formula & symmetry & case & method & remark & most positive stable charge state [e] & lowest value of q among the stable charge states [e] \\
\hline
3C-SiC & F-43m & interstitial N & r²SCAN with HSE06 band edges & a lower state may be missing & 2 & 0.00 \\